V5Mo6Mn in Immm by r²SCAN -> resistivity times mean free path along worst axis 9.67 ×10⁻¹⁶ Ω m², spin polarisation of current -20 %
hexagonal SrCu2Ga in P6_3/mmc by r²SCAN -> states at the Fermi level 0.39 per eV per atom